Calculated properties

DFT-HSE06 run on HfO2 (hafnium oxide) in Pca21, complex formed by hafnium-site silicon and a native oxygen interstitial (remark: the host may rearrange around O_i(+2)) finished: association energy (isolated defects minus complex) for (Si_Hf-O_i)⁺² from Si_Hf⁰ + O_i⁺² = 1.38 eV